Calculated properties

PET-OMAD-S (machine-learned potential) run on ordered Mg1.5Zn1.5Ga (Cmcm), (010) face, film thickness 10.2 Å finished: surface energy per unit area = 0.7 J/m2
PBEsol run on MoPtNi2 (I-4m2), (100) face, film thickness 3.6 Å finished: surface energy per unit area = 2.8 J/m2
EAM (force field) run on L12 Fe3Ni (Pm-3m), (111) surface, 4.0 Å film finished: surface energy per unit area = 1.4 J/m2
HSE06 run on BaAg2BiAs (P4/nmm), (100) face, film thickness 4.7 Å (remark: doubtful: it includes the strain energy of another functional's geometry) finished: surface energy per unit area = 0.6 J/m2
PBEsol run on FeCo3Ni3 (R3m), (11-20) face, film thickness 4.9 Å finished: surface energy per unit area = 2.8 J/m2
PBEsol run on Y3Se2S2 (C2/m), (001) face, film thickness 20.4 Å finished: surface energy per unit area = 0.5 J/m2
MACE-MPA-0+D3(BJ) (machine-learned potential) run on ordered Cd0.75Zn0.25S0.5Te0.5 (P3m1), (11-20) face, film thickness 8.5 Å finished: surface energy per unit area = 0.3 J/m2
HSEsol+SOC run on ordered LaGa0.5Al2.5 (Amm2), (010) face, film thickness 13.2 Å (remark: doubtful: it includes the strain energy of another functional's geometry) finished: surface energy per unit area = 1.3 J/m2
HSE06 run on FrAuI2Cl (I4/mmm), (100) face, film thickness 12.2 Å finished: surface energy per unit area = 0.1 J/m2
SOGGA run on Sr2BiF2 (I4/mmm), (101) face, film thickness 11.6 Å (remark: doubtful: it includes the strain energy of another functional's geometry) finished: surface energy per unit area = 0.6 J/m2
r2SCAN run on Nb2W2Mo3 (C2/m), (100) face, film thickness 9.9 Å finished: surface energy per unit area = 3.3 J/m2
bond-order (force field) run on ZnTe (Pmmn), (010) face, film thickness 6.6 Å finished: surface energy per unit area = 0.4 J/m2; vs lab value: ZnTe (F-43m): surface energy 0.56 J/m² ((110) face, fracture energy, fracture experiments)
HSE12 run on In8Sn3 (C2/m), (100) face, film thickness 15.3 Å (remark: doubtful: it includes the strain energy of another functional's geometry) finished: surface energy per unit area = 0.4 J/m2
LDA run on Y2SiSe (I41/amd), (101) face, film thickness 10.3 Å (remark: doubtful: it includes the strain energy of another functional's geometry) finished: surface energy per unit area = 1.1 J/m2
HSE06 run on MgCd2Se2Te (P3m1), (11-20) face, film thickness 4.4 Å finished: surface energy per unit area = 0.2 J/m2
r2SCAN run on Ca6Zn5Ga (Cmmm), (010) face, film thickness 22.9 Å finished: surface energy per unit area = 0.7 J/m2
r2SCAN run on CrRh3 (P63/mmc), (0001) face, film thickness 8.4 Å (remark: doubtful) finished: surface energy per unit area = 2.1 J/m2
r2SCAN run on SrZn2P2 (P-3m1), (11-20) face, film thickness 4.0 Å finished: surface energy per unit area = 0.7 J/m2
MACE-MPA-0 (machine-learned potential) run on Pd3CuZn (Cmcm), (001) face, film thickness 4.0 Å finished: surface energy per unit area = 1.3 J/m2
MS-PBEl run on CaPtGe (P213), (001) face, film thickness 12.9 Å (remark: doubtful: it includes the strain energy of another functional's geometry) finished: surface energy per unit area = 1.1 J/m2
r2SCAN+SOC run on HfTiNbSn (P4mm), (110) face, film thickness 9.9 Å (remark: doubtful: it includes the strain energy of another functional's geometry) finished: surface energy per unit area = 1.6 J/m2
PBEsol run on Ga3BN2P2 (P3m1), (11-20) face, film thickness 6.7 Å finished: surface energy per unit area = 0.6 J/m2
PET-OMAD-S (machine-learned potential) run on TiTaMo4 (Cmmm), (100) surface, 8.9 Å film finished: surface energy per unit area = 2.8 J/m2
MS-B86bl run on Y3ZnGa2 (P-3m1), (10-10) face, film thickness 12.9 Å (remark: doubtful: it includes the strain energy of another functional's geometry) finished: surface energy per unit area = 1.2 J/m2